First-principles data

Task: estimate the r²SCAN+rVV10 with HSE06 band edges result for interstitial As in BiSbTe3 [P2/m] (an ordered alloy) (remark: an unsure finite-size correction; a lower state may be missing; this method missed its lab check on levels).
Answer: 0–0 transition energy for electron capture starting from charge state 0 0.35 eV, relaxation energy for electron capture in charge state 0 0.38 eV and classical barrier height E$_{b}$ for radiationless electron capture at defect charge 0 0.00 eV

Q: What does HSE06 give for Mo on Cd's site in Mg3CdTe4 [P-43m] (an ordered alloy)?
A: The 0–0 transition energy for electron capture starting from charge state +1 is 1.62 eV, the relaxation energy for electron capture in charge state +1 is 0.35 eV, the mean phonon energy ħω for electron capture at q = +1 is 23 meV, the S (Huang–Rhys, lower bound) for e⁻ capture at q = +1 is 15.4, the classical barrier height E$_{b}$ for radiationless electron capture at defect charge +1 is 1.13 eV and the PL peak position for radiative electron capture by the +1 charge state is 1.27 eV.

Task: estimate the r²SCAN with HSE06 band edges result for interstitial B in GaAl3P4 [P-43m] (an ordered alloy) (remark: a lower state may be missing; a charge may not be stable).
Answer: zero-phonon line for hole capture in charge state 0 1.69 eV, reorganisation energy λ for hole capture by a centre of charge 0 0.23 eV, average phonon energy for hole capture in charge state 0 43 meV, lower bound on the Huang–Rhys factor S for hole capture in charge state 0 5.2, classical nonradiative hole-trapping barrier (defect charge 0 before capture) 2.37 eV and emission bandwidth at room temperature for hole capture by a center of charge 0 0.28 eV

Q: What does r²SCAN+rVV10 with HSE06 band edges give for $\mathrm{Se_{Sb}}$ in AlSb (aluminum antimonide) (remark: this method missed its lab check on levels)?
A: The zero-phonon line for hole capture in charge state 0 is 1.56 eV, the reorganisation energy λ for hole capture by a centre of charge 0 is 0.09 eV and the emission bandwidth at room temperature for hole capture by a center of charge 0 is 0.16 eV.

Q: What does DD-RSH-CAM give for Au on In's site in InAl3P4 [P-43m] (an ordered alloy)?
A: The zero-phonon line for hole capture in charge state -2 is 1.42 eV, the reorganisation energy λ for hole capture by a centre of charge -2 is 0.21 eV, the average phonon energy for hole capture in charge state -2 is 37 meV, the lower bound on the Huang–Rhys factor S for hole capture in charge state -2 is 5.7, the classical nonradiative hole-trapping barrier (defect charge -2 before capture) is 1.74 eV and the PL band maximum ħω_max for radiative capture of a VBM hole in charge state -2 is 1.21 eV.

Task: estimate the r²SCAN with HSE06 band edges + a polaron self-interaction correction result for $\mathrm{Li_{i}}$ in HfZrO$_{4}$ (HZO) [P2$_{1}$] (ordered alloy) (remark: the carriers may be the host's own; a lower state may be missing).
Answer: zero-phonon line for hole capture in charge state 0 4.85 eV, reorganisation energy λ for hole capture by a centre of charge 0 0.90 eV, average phonon energy for hole capture in charge state 0 68 meV, lower bound on the Huang–Rhys factor S for hole capture in charge state 0 13.2, classical nonradiative hole-trapping barrier (defect charge 0 before capture) 4.36 eV and emission bandwidth at room temperature for hole capture by a center of charge 0 0.62 eV

Task: estimate the r²SCAN with HSE06 band edges result for $\mathrm{Nb_{B}}$ in cubic boron arsenide [F$\bar{4}$3m].
Answer: 0–0 transition energy for electron capture starting from charge state +1 1.11 eV

Q: What does HSE06 give for $\mathrm{Fe_{Pb}}$ in tetragonal lead titanate (remark: this method missed its lab check on levels)?
A: The 0–0 transition energy for electron capture starting from charge state +1 is 1.76 eV, the relaxation energy for electron capture in charge state +1 is 1.52 eV, the mean phonon energy ħω for electron capture at q = +1 is 74 meV, the S (Huang–Rhys, lower bound) for e⁻ capture at q = +1 is 20.5 and the classical barrier height E$_{b}$ for radiationless electron capture at defect charge +1 is 0.01 eV.

Q: What does r²SCAN with HSE06 band edges give for $\mathrm{Pd_{Ga}}$ in GaAl$_{7}$N$_{8}$ [Cm] (ordered alloy)?
A: The zero-phonon line for hole capture in charge state -1 is 2.76 eV, the reorganisation energy λ for hole capture by a centre of charge -1 is 0.51 eV, the average phonon energy for hole capture in charge state -1 is 75 meV, the lower bound on the Huang–Rhys factor S for hole capture in charge state -1 is 6.8, the classical nonradiative hole-trapping barrier (defect charge -1 before capture) is 2.47 eV and the emission bandwidth at room temperature for hole capture by a center of charge -1 is 0.49 eV.

Task: estimate the DD-RSH-CAM result for a substitutional vanadium impurity at the As site in monoclinic arsenic triselenide (4e site, 3-fold Se coordination, ⟨d⟩ = 2.42 Å) (remark: this method missed its lab check on levels).
Answer: 0–0 transition energy for electron capture starting from charge state 0 1.09 eV, relaxation energy for electron capture in charge state 0 0.37 eV, mean phonon energy ħω for electron capture at q = 0 25 meV, S (Huang–Rhys, lower bound) for e⁻ capture at q = 0 14.5, classical barrier height E$_{b}$ for radiationless electron capture at defect charge 0 0.35 eV and PL peak position for radiative electron capture by the 0 charge state 0.72 eV

Task: estimate the HSE06 result for $\mathrm{W_{i}}$ in GaAlSb$_{2}$ [P$\bar{4}$m2] (ordered alloy) (remark: a lower state may be missing; this method missed its lab check on levels).
Answer: 0–0 transition energy for electron capture starting from charge state +1 0.57 eV, relaxation energy for electron capture in charge state +1 0.09 eV, PL peak position for radiative electron capture by the +1 charge state 0.49 eV and luminescence band width at room temperature for capture of an electron by the defect with charge +1 0.16 eV

Task: estimate the HSE06 result for interstitial Co in ZrSiO4 [I41/amd] (remark: a lower state may be missing; this method missed its lab check on levels).
Answer: 0–0 transition energy for electron capture starting from charge state +2 3.33 eV, relaxation energy for electron capture in charge state +2 1.02 eV, mean phonon energy ħω for electron capture at q = +2 72 meV, S (Huang–Rhys, lower bound) for e⁻ capture at q = +2 14.2, classical barrier height E$_{b}$ for radiationless electron capture at defect charge +2 1.30 eV and PL peak position for radiative electron capture by the +2 charge state 2.31 eV

Task: estimate the HSE06 result for interstitial Pd in tetragonal BaTiO3 [P4mm] (remark: the perfect host is probably unstable at 0 K; a lower state may be missing; this method missed its lab check on levels).
Answer: zero-phonon line for hole capture in charge state +1 2.93 eV, reorganisation energy λ for hole capture by a centre of charge +1 1.30 eV, average phonon energy for hole capture in charge state +1 64 meV, lower bound on the Huang–Rhys factor S for hole capture in charge state +1 20.4, classical nonradiative hole-trapping barrier (defect charge +1 before capture) 0.51 eV and PL band maximum ħω_max for radiative capture of a VBM hole in charge state +1 1.63 eV

Task: estimate the r²SCAN with HSE06 band edges result for $\mathrm{Rh_{Hf}}$ in HfO$_{2}$ (hafnium oxide) [P4$_{2}$/nmc].
Answer: 0–0 transition energy for electron capture starting from charge state 0 3.76 eV, relaxation energy for electron capture in charge state 0 0.94 eV, mean phonon energy ħω for electron capture at q = 0 72 meV, classical barrier height E$_{b}$ for radiationless electron capture at defect charge 0 2.13 eV and luminescence band width at room temperature for capture of an electron by the defect with charge 0 0.65 eV

Task: estimate the HSE06 result for $\mathrm{Au_{In}}$ in InAl$_{3}$As$_{4}$ [P$\bar{4}$3m] (ordered alloy).
Answer: zero-phonon line for hole capture in charge state -2 1.11 eV, reorganisation energy λ for hole capture by a centre of charge -2 0.19 eV, average phonon energy for hole capture in charge state -2 29 meV, lower bound on the Huang–Rhys factor S for hole capture in charge state -2 6.4, classical nonradiative hole-trapping barrier (defect charge -2 before capture) 1.15 eV and PL band maximum ħω_max for radiative capture of a VBM hole in charge state -2 0.92 eV

Q: What does DD-RSH-CAM give for Cr on Mo's site in 3R-MoS2 [R3m] (remark: this method missed its lab check on levels)?
A: The zero-phonon line for hole capture in charge state -1 is 0.67 eV, the reorganisation energy λ for hole capture by a centre of charge -1 is 0.12 eV, the average phonon energy for hole capture in charge state -1 is 26 meV, the lower bound on the Huang–Rhys factor S for hole capture in charge state -1 is 4.7, the classical nonradiative hole-trapping barrier (defect charge -1 before capture) is 0.61 eV and the PL band maximum ħω_max for radiative capture of a VBM hole in charge state -1 is 0.55 eV.

Q: What does DD-RSH-CAM give for $\mathrm{Fe_{Al}}$ in luzonite Ga$_{3}$AlAs$_{4}$ (ordered alloy) (remark: this method missed its lab check on levels)?
A: The 0–0 transition energy for electron capture starting from charge state 0 is 1.37 eV, the relaxation energy for electron capture in charge state 0 is 0.11 eV, the PL peak position for radiative electron capture by the 0 charge state is 1.26 eV and the luminescence band width at room temperature for capture of an electron by the defect with charge 0 is 0.18 eV.

Q: What does DD-RSH-CAM give for interstitial W in MgZnSe2 [P-4m2] (an ordered alloy) (remark: a lower state may be missing; this method missed its lab check on levels)?
A: The 0–0 transition energy for electron capture starting from charge state +3 is 2.25 eV, the relaxation energy for electron capture in charge state +3 is 0.29 eV, the mean phonon energy ħω for electron capture at q = +3 is 28 meV, the S (Huang–Rhys, lower bound) for e⁻ capture at q = +3 is 10.3, the classical barrier height E$_{b}$ for radiationless electron capture at defect charge +3 is 3.29 eV and the PL peak position for radiative electron capture by the +3 charge state is 1.96 eV.

Task: estimate the r²SCAN+rVV10 with HSE06 band edges result for $\mathrm{Au_{Sb}}$ in antimonselite (antimony selenide) (Wyckoff position 4c, coordinated by 6 Se at an average distance of 2.95 Å) (remark: a charge may not be stable).
Answer: zero-phonon line for hole capture in charge state -2 0.74 eV, reorganisation energy λ for hole capture by a centre of charge -2 0.32 eV and classical nonradiative hole-trapping barrier (defect charge -2 before capture) 0.14 eV

Q: What does r²SCAN with HSE06 band edges + a polaron self-interaction correction give for $\mathrm{Li_{Zn}}$ in MgZnO$_{2}$ [Pmc2$_{1}$] (ordered alloy) (remark: this method missed its lab check on levels)?
A: The 0–0 transition energy for electron capture starting from charge state 0 is 2.70 eV, the relaxation energy for electron capture in charge state 0 is 0.83 eV, the mean phonon energy ħω for electron capture at q = 0 is 56 meV, the S (Huang–Rhys, lower bound) for e⁻ capture at q = 0 is 14.8, the classical barrier height E$_{b}$ for radiationless electron capture at defect charge 0 is 1.05 eV and the luminescence band width at room temperature for capture of an electron by the defect with charge 0 is 0.57 eV.

Task: estimate the DD-RSH-CAM result for $\mathrm{Se_{O}}$ in alpha-quartz germanium dioxide [P3$_{1}$21].
Answer: 0–0 transition energy for electron capture starting from charge state +1 4.73 eV, relaxation energy for electron capture in charge state +1 1.03 eV, mean phonon energy ħω for electron capture at q = +1 64 meV, S (Huang–Rhys, lower bound) for e⁻ capture at q = +1 16.0, classical barrier height E$_{b}$ for radiationless electron capture at defect charge +1 3.34 eV and PL peak position for radiative electron capture by the +1 charge state 3.70 eV

Q: What does HSE06 give for $\mathrm{Cu_{In}}$ in InAlP$_{2}$ [P$\bar{4}$m2] (remark: this method missed its lab check on levels)?
A: The 0–0 transition energy for electron capture starting from charge state -1 is 1.23 eV, the relaxation energy for electron capture in charge state -1 is 0.17 eV, the mean phonon energy ħω for electron capture at q = -1 is 37 meV, the S (Huang–Rhys, lower bound) for e⁻ capture at q = -1 is 4.7, the classical barrier height E$_{b}$ for radiationless electron capture at defect charge -1 is 1.63 eV and the PL peak position for radiative electron capture by the -1 charge state is 1.06 eV.

Task: estimate the HSE06 result for $\mathrm{Mn_{Mo}}$ in 2H-molybdenum diselenide [P6$_{3}$/mmc] (remark: this method missed its lab check on levels).
Answer: zero-phonon line for hole capture in charge state -1 0.79 eV, reorganisation energy λ for hole capture by a centre of charge -1 0.06 eV, PL band maximum ħω_max for radiative capture of a VBM hole in charge state -1 0.73 eV and emission bandwidth at room temperature for hole capture by a center of charge -1 0.13 eV

Q: What does HSE06 give for $\mathrm{P_{Zn}}$ in MgZn$_{3}$Se$_{4}$ [P$\bar{4}$3m] (ordered alloy)?
A: The zero-phonon line for hole capture in charge state 0 is 1.64 eV, the reorganisation energy λ for hole capture by a centre of charge 0 is 0.96 eV, the average phonon energy for hole capture in charge state 0 is 21 meV, the lower bound on the Huang–Rhys factor S for hole capture in charge state 0 is 46.8, the classical nonradiative hole-trapping barrier (defect charge 0 before capture) is 0.12 eV and the PL band maximum ħω_max for radiative capture of a VBM hole in charge state 0 is 0.68 eV.

Task: estimate the HSE06 result for Li on B's site in zinc-blende BP [F-43m].
Answer: zero-phonon line for hole capture in charge state -2 1.16 eV

Q: What does HSE06 give for $\mathrm{Cu_{i}}$ in Pb$_{2}$ZrTiO$_{6}$ (PZT 50/50) [R3m] (remark: a lower state may be missing; this method missed its lab check on levels)?
A: The zero-phonon line for hole capture in charge state +1 is 1.96 eV, the reorganisation energy λ for hole capture by a centre of charge +1 is 1.22 eV, the average phonon energy for hole capture in charge state +1 is 48 meV, the classical nonradiative hole-trapping barrier (defect charge +1 before capture) is 0.11 eV, the PL band maximum ħω_max for radiative capture of a VBM hole in charge state +1 is 0.75 eV and the emission bandwidth at room temperature for hole capture by a center of charge +1 is 0.67 eV.

Q: What does DD-RSH-CAM give for $\mathrm{Re_{Zn}}$ in zinc-blende ZnS?
A: The 0–0 transition energy for electron capture starting from charge state +2 is 3.05 eV, the relaxation energy for electron capture in charge state +2 is 0.31 eV, the mean phonon energy ħω for electron capture at q = +2 is 34 meV, the S (Huang–Rhys, lower bound) for e⁻ capture at q = +2 is 9.3, the classical barrier height E$_{b}$ for radiationless electron capture at defect charge +2 is 6.03 eV and the PL peak position for radiative electron capture by the +2 charge state is 2.74 eV.

Q: What does HSE06 give for Ge on S's site in galena (PbS) [Fm-3m] (remark: a lower state may be missing; this method missed its lab check on levels)?
A: The 0–0 transition energy for electron capture starting from charge state -1 is 0.64 eV, the relaxation energy for electron capture in charge state -1 is 0.20 eV, the mean phonon energy ħω for electron capture at q = -1 is 16 meV, the S (Huang–Rhys, lower bound) for e⁻ capture at q = -1 is 13.0, the classical barrier height E$_{b}$ for radiationless electron capture at defect charge -1 is 0.24 eV and the PL peak position for radiative electron capture by the -1 charge state is 0.44 eV.

Task: estimate the r²SCAN+rVV10 with HSE06 band edges result for $\mathrm{Ru_{Cd}}$ in CdTe (cadmium telluride).
Answer: 0–0 transition energy for electron capture starting from charge state +1 0.86 eV, relaxation energy for electron capture in charge state +1 0.23 eV, mean phonon energy ħω for electron capture at q = +1 14 meV, S (Huang–Rhys, lower bound) for e⁻ capture at q = +1 16.2, classical barrier height E$_{b}$ for radiationless electron capture at defect charge +1 0.45 eV and luminescence band width at room temperature for capture of an electron by the defect with charge +1 0.26 eV

Q: What does HSE06 give for $\mathrm{Sr_{In}}$ in In$_{3}$AlAs$_{4}$ [P$\bar{4}$3m] (ordered alloy) (remark: a lower state may be missing; a charge may not be stable; not checked against measurements)?
A: The 0–0 transition energy for electron capture starting from charge state 0 is 0.78 eV, the relaxation energy for electron capture in charge state 0 is 0.21 eV, the mean phonon energy ħω for electron capture at q = 0 is 19 meV, the classical barrier height E$_{b}$ for radiationless electron capture at defect charge 0 is 0.37 eV, the PL peak position for radiative electron capture by the 0 charge state is 0.56 eV and the luminescence band width at room temperature for capture of an electron by the defect with charge 0 is 0.25 eV.

Q: What does HSE06 give for vanadium (V, which isn't a vacancy) on Cu's site in Cu2O [Pn-3m] (remark: this method missed its lab check on levels)?
A: The zero-phonon line for hole capture in charge state 0 is 1.09 eV, the reorganisation energy λ for hole capture by a centre of charge 0 is 0.07 eV, the PL band maximum ħω_max for radiative capture of a VBM hole in charge state 0 is 1.02 eV and the emission bandwidth at room temperature for hole capture by a center of charge 0 is 0.14 eV.

Task: estimate the HSE06 result for $\mathrm{Sn_{Sb}}$ in Al$_{8}$SbAs$_{7}$ [F$\bar{4}$3m] (ordered alloy) (remark: a lower state may be missing; not checked against measurements).
Answer: 0–0 transition energy for electron capture starting from charge state 0 0.93 eV, relaxation energy for electron capture in charge state 0 0.30 eV, mean phonon energy ħω for electron capture at q = 0 39 meV, S (Huang–Rhys, lower bound) for e⁻ capture at q = 0 7.7, classical barrier height E$_{b}$ for radiationless electron capture at defect charge 0 0.33 eV and PL peak position for radiative electron capture by the 0 charge state 0.63 eV